Task: estimate the HISS result for substitutional Ag on the Ga site (AgGa) in zinc-blende GaAs (#216) (overall spin moment 1 μB when the defect charge is -1, 0 μB when it is -2) (remark: this method missed its lab check).
Answer: transition level above valence band (-1/-2) 0.67 eV and transition level below conduction band (-1/-2) 1.05 eV
Measurements on GaAs (F-43m) find a defect level above the valence band of 0.238 eV (for Ag, acceptor, second of two levels).

Task: estimate the HSE06 on r²SCAN geometries result for a Ga atom (bonded to 4 O; 2.97 Å from the defect) at interstitial H (charge -1; as H on metal; nearest metals Ga at 1.6 Å, Ga at 2.1 Å, In at 2.9 Å, Ga at 3.0 Å and Ga at 3.0 Å) in amorphous InGaO_x (In/Ga = 1/5) (remark: such values missed their lab check; a learned potential made the glass; usually not the lowest form at this charge; the sign means little, as η is near 1).
Answer: quadrupole coupling C_Q of ⁷¹Ga -11.3 MHz

Q: What does HSE06+D3(BJ) give for an O vacancy with added 2 H near the interface of amorphous Al2O3 on SnO(001) (in the amorphous Al2O3, 1.1 Å away from interface 1) (remark: one site in one model)?
A: The net spin moment (charge state 0) is 0.00 μB.

Q: What does HSE06 on r²SCAN geometries give for a Zn atom (bonded to 4 O; 3.14 Å from the defect) at an O vacancy (charge 0; the missing O was bonded to 2 In and 1 Ga; nearest metals Ga at 1.4 Å, In at 2.0 Å, In at 2.0 Å, Ga at 3.1 Å and Zn at 3.1 Å) in amorphous InGaZnO4 of low density (4.75 g/cm³) (remark: such values missed their lab check; a learned potential made the glass)?
A: The quadrupole coupling C_Q of ⁶⁷Zn is 26.7 MHz.

Task: estimate the HSE06 on r²SCAN geometries result for an O atom (bonded to 3 Ga; 2.48 Å from the defect) at an O vacancy (charge +2; the missing O was bonded to 2 Ga and 1 Zn; nearest metals Ga at 2.3 Å, Zn at 2.3 Å, Ga at 2.4 Å, Ga at 3.1 Å and Ga at 3.4 Å) in amorphous GaZnO_x (Ga/Zn = 2/1) (remark: such values missed their lab check; a learned potential made the glass).
Answer: quadrupole coupling C_Q of ¹⁷O 5.61 MHz

Q: What does r2SCAN give for the Ti-vacancy pair (TiSi–VC) in 4H-SiC (#186) (4H polytype, charge -2, on the C site with 4 Si at 1.88 to 1.90 Å and the Si site with 4 C at 1.88 to 1.89 Å, atom: Ti with 3 C at 2.12 to 2.19 Å and 3 Si at 2.59 to 2.64 Å, part of the defect)?
A: The Bader charge of Ti (ground state) is 1.54 e.

Task: estimate the RPBE at r²SCAN's lattice result for the Mg-P pair (MgIn–PIn) in ZB InP (charge state 0, C1 symmetry) (remark: further local modes may be missing).
Answer: mean distance from P to 3 P neighbours (for the defect's P, 64-site cell, one k-point) 2.319 Å and mean distance from Mg to 3 P neighbours (for the defect's Mg, 64-site cell, one k-point) 2.509 Å

Q: What does r2SCAN give for a free-standing 0.86 nm diameter [001] nanowire of PdSi (Pnma) (24 atoms per repeat, as Pd12Si12) (remark: partly reconstructed from the ideal cut)?
A: The mean change in bond length on relaxing from the ideal cut is 0.1 % and the largest distance between nuclei across the wire is 8.0 Å.

Q: What does r²SCAN+rVV10 give for an unsupported 6-cation-layer (010) slab cleaved from ferroelectric o-ZrO2 (Pca21) (polar axis c, 2×1 cell, bare, doped with 1 La for Zr and 1 interstitial H per 54 Å² cell, dopants in the middle layers) (remark: not checked against measurements; the doped film is only metastable)?
A: The mean effective coordination number of La is 7.7, the mean bond length of La is 2.465 Å, the mean Bader charge of La is 2.16 e, the shortest distance from La to H is 4.63 Å and the mean change in the bond vectors far from the dopants is 0.10 Å.

Task: estimate the ωB97M-V/C-PCM//B3LYP-D4 result for aqueous-phase HCl attack cleaving the Sn–N linkage of the SnF3-NHSn(OH)3 cluster representing an oxidized tin nitride surface (via initial addition of the incoming ligand to the metal, 1 M etchant as a preformed complex, 3 added explicit waters) (remark: this method missed its lab check; includes the metal's uptake of water; the metal may hold too few waters; forms with a further bridge, which can be much lower, were left out).
Answer: Gibbs energy of the reactant complex relative to the separated reactants (25 °C) -166.9 kJ/mol, Gibbs energy of the first transition state relative to the separated reactants (Sn-Cl forms, 25 °C) -132.3 kJ/mol, Gibbs energy of the intermediate relative to the separated reactants (with the bond whole and a new group other than water on the metal, 25 °C) -229.0 kJ/mol and Gibbs energy of the product complex relative to the separated reactants (25 °C) -227.9 kJ/mol

Task: estimate the r²SCAN on r²SCAN+rVV10 geometries result for a surface W atom (bonded to 10 W, and to Cl and Al of the adsorbate; 0.1 Å above the adsorbate-free surface's top heavy atom) beside intact adsorbed AlMe2Cl on clean W(110) (coverage 0.88 × 10¹⁴ cm⁻²) (remark: at best metastable, as a reacted form is lower).
Answer: Bader charge of W (ground state) 0.15 e and Bader charge of W (with the core hole, counting its charge) -0.44 e

Task: estimate the HSE06 result for interstitial K in cubic Sc2O3 (Ia-3) (with the pure elements as reservoirs) (remark: a lower state may be missing; not checked against measurements).
Answer: formation energy with Fermi level in mid gap 3.89 eV, most stable charge with Fermi level in mid gap 1 e, formation energy with Fermi level at valence band top (charge +1) 1.03 eV and formation energy with Fermi level at valence band top (charge 0) 5.93 eV

Q: What does r2SCAN give for the oxygen vacancy near the interface between Al2O3 and As-terminated In0.5Ga0.5As(001) (1.8 Å into the amorphous Al2O3 from interface 1, the upper As-terminated (001) face of In0.5Ga0.5As against Al2O3, total charge +2, reaction: H in the O vacancy + H on a nearby anion → the vacancy + H2) (remark: one path at one site in one model; the H2 is bound to the site; the reactants have a lower arrangement; not checked against measurements)?
A: The forward barrier is 0.54 eV and the reaction energy (final less initial state) is 0.22 eV.

Task: estimate the r2SCAN result for AlAs (F-43m) with Si on 3.12% of the As sites (6.8×10²⁰ cm⁻³) (periodic array of neutral dopants, at the undoped r2SCAN lattice, no spin-orbit coupling) (remark: not checked against measurements).
Answer: Fermi level below the valence band edge (undoped host with as many holes in rigid bands) 0.144 eV and density of states at the Fermi level (undoped host with as many holes in rigid bands) 7e+21 per eV per cm³

Q: What does PBEsol on r²SCAN geometries give for vacancy-mediated Cd diffusion in hexagonal titanium boride (TiB2) (#191) (Ti sublattice, paired with V_Ti, rich limits at the elemental references or the onset of spontaneous vacancy formation, other compounds not considered) (remark: the same calculation in r2SCAN missed its lab check; may not be converged with the cell's size; diffusion in real samples may be far faster)?
A: The activation energy of diffusion with equilibrium vacancies (Ti-rich) is 11.06 eV and the activation energy of diffusion with equilibrium vacancies (B-rich) is 7.67 eV.

Q: What does PBEsol ΔSCF on r²SCAN+rVV10 geometries give for a surface F atom (bonded to 2 Hf; 0.4 Å below the adsorbate-free surface's top heavy atom; one of 2 alike) beside adsorbed atomic O on fluorinated m-HfO2(-111) slab with 18.3 F atoms per nm² of surface (coverage 0.76 × 10¹⁴ cm⁻²) (remark: its lab check passed, but had no case like this; the surface is metastable, as it has a lower form; a bond of the surface opens)?
A: The core-level F 1s binding energy (from the vacuum level of the adsorbate-free surface, calibrated to one measured line) is 691.98 eV.